DFT results

amorphous InGaZnO4 of low density (5.24 g/cm³), O atom (bonded to 2 Ga and 1 Zn at 1.82 to 1.94 Å), defect-free, quenched sample 7
functional: r2SCAN
remark: such values missed their lab check; a learned potential made the glass
¹⁷O quadrupolar coupling constant C_Q: 5.19 MHz
ηQ: 0.72